According to DFT (r2SCAN), VRuGe in P-3m1 has a mean Bader basin volume V_Bader of V of 10.1 Å3, a mean Bader basin volume V_Bader of Ru of 16.8 Å3 and a mean Bader basin volume V_Bader of Ge of 14.0 Å3. According to r²SCAN+rVV10, KErS2 in R-3m has a mean Bader basin volume V_Bader of K of 20.4 Å3, a mean Bader basin volume V_Bader of Er of 14.8 Å3 and a mean Bader basin volume V_Bader of S of 32.1 Å3. According to DFT (r2SCAN), Pd6AuSb2 in C2/m has a mean Bader basin volume V_Bader of Pd of 16.1 Å3, a mean Bader basin volume V_Bader of Au of 18.8 Å3 and a mean Bader basin volume V_Bader of Sb of 17.5 Å3. According to r²SCAN+rVV10, Cs2BaInBr5 in Cmc21 has a mean Bader basin volume V_Bader of Cs of 40.1 Å3, a mean Bader basin volume V_Bader of Ba of 28.2 Å3, a mean Bader basin volume V_Bader of In of 35.4 Å3 and a mean Bader basin volume V_Bader of Br of 44.2 Å3. According to DFT (r2SCAN), Rh7Ga3 in C2/m has a mean Bader basin volume V_Bader of Rh of 15.2 Å3 and a mean Bader basin volume V_Bader of Ga of 10.5 Å3. At the DFT (r2SCAN) level, AcGaWO6 in P312 shows a mean Bader basin volume V_Bader of Ga of 6.9 Å3, a mean Bader basin volume V_Bader of Ac of 22.5 Å3, a mean Bader basin volume V_Bader of W of 8.6 Å3 and a mean Bader basin volume V_Bader of O of 14.4 Å3. According to DFT (r2SCAN), RbK2LaF6 in R3 has a mean Bader basin volume V_Bader of Rb of 27.0 Å3, a mean Bader basin volume V_Bader of K of 20.2 Å3, a mean Bader basin volume V_Bader of La of 19.9 Å3 and a mean Bader basin volume V_Bader of F of 19.3 Å3. According to r²SCAN+U+rVV10, WBr3Cl in P-1 has a mean Bader basin volume V_Bader of W of 14.3 Å3, a mean Bader basin volume V_Bader of Br of 33.4 Å3 and a mean Bader basin volume V_Bader of Cl of 26.8 Å3. According to r²SCAN+rVV10, La6SbAs2Te3 in C2/m has a mean Bader basin volume V_Bader of La of 24.1 Å3, a mean Bader basin volume V_Bader of Sb of 42.5 Å3, a mean Bader basin volume V_Bader of As of 36.4 Å3 and a mean Bader basin volume V_Bader of Te of 43.1 Å3. According to DFT (r2SCAN), Li(O2)4 in R-3m has a mean Bader basin volume V_Bader of Li of 3.1 Å3 and a mean Bader basin volume V_Bader of O of 13.3 Å3. According to DFT (r2SCAN), VCo2Pt2 in Cmcm has a mean Bader basin volume V_Bader of V of 9.1 Å3, a mean Bader basin volume V_Bader of Co of 10.9 Å3 and a mean Bader basin volume V_Bader of Pt of 17.5 Å3. According to r²SCAN+rVV10, Hg2SeAt in C2 has a mean Bader basin volume V_Bader of Hg of 28.1 Å3, a mean Bader basin volume V_Bader of Se of 29.8 Å3 and a mean Bader basin volume V_Bader of At of 48.0 Å3. According to DFT (r2SCAN), KYbS2 in R-3m has a mean Bader basin volume V_Bader of K of 20.9 Å3, a mean Bader basin volume V_Bader of Yb of 14.6 Å3 and a mean Bader basin volume V_Bader of S of 32.8 Å3. According to DFT (r2SCAN), marcasite-type ruthenium diphosphide has a mean Bader basin volume V_Bader of Ru of 14.1 Å3 and a mean Bader basin volume V_Bader of P of 14.8 Å3. According to r²SCAN+rVV10, C10H8CdN2O2S2 in P21/c has a mean Bader basin volume V_Bader of N of 9.2 Å3, a mean Bader basin volume V_Bader of H of 5.6 Å3, a mean Bader basin volume V_Bader of Cd of 16.9 Å3, a mean Bader basin volume V_Bader of C of 10.1 Å3, a mean Bader basin volume V_Bader of O of 14.0 Å3 and a mean Bader basin volume V_Bader of S of 27.3 Å3. According to DFT (r2SCAN), Pd2Au6Sn in P42/mnm has a mean Bader basin volume V_Bader of Pd of 16.1 Å3, a mean Bader basin volume V_Bader of Au of 18.1 Å3 and a mean Bader basin volume V_Bader of Sn of 15.5 Å3.